- MoO(OH) adsorbed on Si-terminated hexagonal MoSi2(10-11): optB88-vdW//rev-vdW-DF2 (remark: the same calculation in rev-vdW-DF2 missed its lab check) E_f [reference phases: Mo(s), H2O(g), H2(g)] -2.07 eV
- Mo(110) with adsorbed MoF: r2SCAN+rVV10//rev-vdW-DF2 (remark: the same calculation in rev-vdW-DF2 missed its lab check) E_f [reference phases: Mo(s), HF(g), H2(g)] -0.41 eV
- cyclo[CH2CH2CH2CH2CH] adsorbed on Ni/Si-terminated NiSi(111): r2SCAN+rVV10//rev-vdW-DF2 (remark: the same calculation in rev-vdW-DF2 missed its lab check) ΔE_form (ref. CH4(g) and H2(g)) 3.07 eV
- low-density amorphous InGaZnO4 (4.75 g/cm³) with one O atom replaced by F, threefold O site in the pristine host with Ga at 1.82 Å and In at 2.07 and 2.17 Å, EF = EC, ½F2 and ½O2 as references: DFT-r2SCAN (remark: a learned potential made the glass; not checked against measurements; one site in one model; in a larger cell the conduction band may take its electrons) defect formation energy, q = -1 -0.31 eV
- Cu(111) with adsorbed CH3CH(CH2)OH: optB88-vdW//rev-vdW-DF2 (remark: the same calculation in rev-vdW-DF2 missed its lab check) formation energy referenced to gas-phase CH4, H2O and H2 2.53 eV
- O interstitial in 2:3:1 (In:Ga:Zn) amorphous In-Ga-Zn oxide, at a site where it rests at charge 0 as a peroxide ion, with O bonded to Ga at 1.93 Å, In at 2.18 Å, In at 2.41 Å, and O bonded to Ga at 2.04 Å, Ga at 2.25 Å, Fermi level at the conduction band minimum, against ½O2: DFT-HSE06 (remark: a learned potential made the glass; not checked against measurements, and a related check on crystals missed; one site in one model) defect formation energy, q = 0 1.07 eV, defect formation energy, q = -2 -1.33 eV
- molecular N2 interstitial defect in amorphous GaZnO (Ga/Zn = 2/1), located by a void, where at net charge 0 it sits as N2 in molecular form, one N free of metal bonds and the other forming a 2.34 Å Zn–N bond, electron chemical potential at the CBM, referred to gaseous N2: DFT-HSE06 (remark: a learned potential made the glass; not checked against measurements; without dispersion; one site in one model) defect formation energy, q = 0 0.89 eV
- AlH(acac) adsorbed on Ni(111), acac: acetylacetonate: r2SCAN+rVV10//rev-vdW-DF2 (remark: the same calculation in rev-vdW-DF2 missed its lab check) formation energy ΔEf with respect to solid aluminum and gaseous CH4, H2O and H2 2.34 eV
- CCCH2CH2CCCH2CH ring adsorbed on Ir(111): optB88-vdW//rev-vdW-DF2 (remark: the same calculation in rev-vdW-DF2 missed its lab check) ΔE_form (ref. CH4(g) and H2(g)) 7.21 eV
- amorphous indium gallium oxide (2:1 In:Ga) with one O replaced by Cl, threefold O site in the pristine host with Ga at 1.85 Å and In at 2.07 and 2.11 Å, EF = EC, ½Cl2 and ½O2 as references: DFT-HSE06 (remark: a learned potential made the glass; not checked against measurements; one site in one model; may include the glass's own relaxation) defect formation energy, q = +1 1.85 eV, defect formation energy, q = -1 4.99 eV
- Hf(CH3O)(MeCp)2(CH2) adsorbed on Si-terminated HfSi(210) (axes b < c < a): r2SCAN+rVV10//rev-vdW-DF2 (remark: the same calculation in rev-vdW-DF2 missed its lab check) formation energy ΔEf with respect to solid hafnium and gaseous CH4, H2O and H2 10.62 eV
- cyclo-[C(CH2CH3)(SiCl2)CHCHCHCH] on Si-terminated NiSi2(111): rev-vdW-DF2 (remark: this method missed its lab check) formation energy with CH4(g), SiH4(g), HCl(g) and H2(g) as reference species 4.09 eV
- Cp adsorbed on Al-terminated Al3Ti(110): rev-vdW-DF2 (remark: this method missed its lab check) ΔE_form (ref. CH4(g) and H2(g)) 5.18 eV
- O vacancy near the amorphous HfO2/amorphous InGa3Zn2O8 interface, distance to interface 2 = 6.3 Å, in a-InGa3Zn2O8, neighbors 3 × Ga, 1 × Zn, EF − E_VBM(a-InGa3Zn2O8) = 0, μ from the O2 molecule: DFT-r2SCAN (remark: one site in one model; a nearby site is lower; a lower state of another sort isn't counted; a lower structure may be missing; not checked against measurements) formation energy (q = +2) 1.28 eV
- single F-for-O substitution in an amorphous oxide with cation composition In:Ga:Zn = 1:3:2, site bonds in the undoped host: Ga–O 1.84 Å, Zn–O 1.88 Å, In–O 2.22 Å, EF = E_VBM + Eg, atomic references ½F2 and ½O2: DD-PBE0 (remark: a learned potential made the glass; not checked against measurements; one site in one model) defect formation energy, q = +1 0.01 eV, defect formation energy, q = -1 0.04 eV
- surface-bound Al(CH3CH(CH3)O)(CH3) on the (110) facet of gamma-phase TiAl terminated by aluminum atoms: rev-vdW-DF2 (remark: this method missed its lab check) formation energy ΔEf with respect to solid aluminum and gaseous CH4, H2O and H2 0.15 eV
- CH3C(CH3)CH3 on Hf/N-terminated HfN(100): r2SCAN+rVV10//rev-vdW-DF2 (remark: the same calculation in rev-vdW-DF2 missed its lab check; the program warned about an electronic state) ΔE_form (ref. CH4(g) and H2(g)) 1.71 eV
- CH3N(CH2)CH2CH2N(CH3)CH3 on Al/Ni-terminated NiAl(110): r2SCAN+rVV10//rev-vdW-DF2 (remark: the same calculation in rev-vdW-DF2 missed its lab check) formation energy referenced to gas-phase CH4, NH3 and H2 5.63 eV
- PF adsorbed on Ru/Si-terminated CsCl-type RuSi(110): RPBE//rev-vdW-DF2 (remark: the same calculation in rev-vdW-DF2 missed its lab check) formation energy referenced to gas-phase HF, PH3 and H2 -0.49 eV
- V_O filled by two H in amorphous In-Ga-Zn-O, In:Ga:Zn = 4:1:1, average over sites, Fermi energy at the conduction band bottom, with respect to ½O2 and ½H2: DFT-HSE06 (remark: a learned potential made the glass; not checked against measurements) defect formation energy, q = +2 1.97 eV, defect formation energy, q = 0 3.88 eV
- star-C4 adsorbed on Al-terminated θ-CuAl2(001), star-C4: three bare carbon atoms around a fourth: RPBE//rev-vdW-DF2 (remark: the same calculation in rev-vdW-DF2 missed its lab check; the surface itself rearranges) ΔE_form (ref. CH4(g) and H2(g)) 9.57 eV
- Cl interstitial in amorphous Ga-Zn-O (Ga:Zn = 5:1), at a site where it rests at charge -1 as a chloride ion, with Cl bonded to Zn at 2.26 Å, Ga at 2.49 Å, Zn at 2.76 Å, Fermi level at the conduction band minimum, against ½Cl2: DD-PBE0 (remark: a learned potential made the glass; not checked against measurements; one site in one model) defect formation energy, q = -1 -1.77 eV
- CH adsorbed on Co/Si-terminated CoSi(100): optB88-vdW//rev-vdW-DF2 (remark: the same calculation in rev-vdW-DF2 missed its lab check) ΔE_form (ref. CH4(g) and H2(g)) 1.26 eV
- SiOH adsorbed on Ru(0001): r2SCAN+rVV10//rev-vdW-DF2 (remark: the same calculation in rev-vdW-DF2 missed its lab check) formation energy referenced to gas-phase H2O, SiH4 and H2 -2.73 eV
- OSiO adsorbed on Si-terminated C54-TiSi2(111): optB88-vdW//rev-vdW-DF2 (remark: the same calculation in rev-vdW-DF2 missed its lab check) formation energy referenced to gas-phase H2O, SiH4 and H2 -2.38 eV
- CH3CHCH on the Si-terminated IrSi(011) surface (axes b < a < c): optB88-vdW//rev-vdW-DF2 (remark: the same calculation in rev-vdW-DF2 missed its lab check) ΔE_form (ref. CH4(g) and H2(g)) 2.31 eV
- molecular O2 interstitial defect in amorphous InGaO (In/Ga = 1/1), at a site beside a void where it rests at charge 0 as a triplet O2 molecule, with O bonded to In at 2.43 Å, and O bonded to In at 2.42 Å, Fermi level at the conduction band minimum, against O2 gas: HSE06 (relaxed in HSE06) (remark: a learned potential made the glass; not checked against measurements, and a related check on crystals missed; without dispersion; one site in one model) defect formation energy, q = 0 1.86 eV, defect formation energy, q = -1 0.93 eV, defect formation energy, q = -2 0.74 eV
- O-vacancy defect near the interface between SiO2 and Si(110), 2.6 Å into a-SiO2 from interface 2, 2 Si neighbors, EF = E_VBM(Si), O2 molecule reference: HISS (remark: one site in one model; not checked against measurements) formation energy (q = 0) 5.42 eV
- Co(CO)2(NO) on Al/Co-terminated CoAl(110): optB88-vdW//rev-vdW-DF2 (remark: the same calculation in rev-vdW-DF2 missed its lab check) formation energy (reference states: Co(s), CH4(g), H2O(g), NH3(g), H2(g)) 3.68 eV
- CCHCHCHCHC on Si-terminated Mo3Si(110): rev-vdW-DF2 (remark: this method missed its lab check) ΔE_form (ref. CH4(g) and H2(g)) 6.91 eV
- amorphous indium zinc oxide (2:1 In:Zn) with one O replaced by N, for EF at the conduction band minimum and ½N2 and ½O2 reservoirs, at the oxygen site formerly bound to indium at 2.04, 2.05 and 2.11 Å: HISS (remark: a learned potential made the glass; not checked against measurements, and a related check on crystals missed; a single hole may be bound too weakly; one site in one model) defect formation energy, q = 0 4.83 eV
- V_O filled by two H in amorphous In-Ga-Zn-O, In:Ga:Zn = 2:1:3, average over sites, Fermi energy at the conduction band bottom, with respect to ½O2 and ½H2: HISS (remark: a learned potential made the glass; not checked against measurements) defect formation energy, q = +2 3.13 eV, defect formation energy, q = 0 3.91 eV